Cu₄Ni (001) (C2/m) (5.4 Å thick film) was studied in GGA-PBE, where its surface energy per unit area equals 1.57 J/m2. Within LDA, Al₂AgCo (P4/mmm) (remark: doubtful: it includes the strain energy of another functional's geometry) is found to have a ΔH_f of -0.39 eV/atom. gadolinium oxyselenide (10-11) (P-3m1) (9.0 Å thick film) was studied in GGA-PBEsol, where its largest on-site spin moment equals 6.785 μ_B. CdZnS2 (P3m1) was studied in MACE-MPA-0 (machine-learned potential), where its atomic volume equals 23.1 Å3/atom.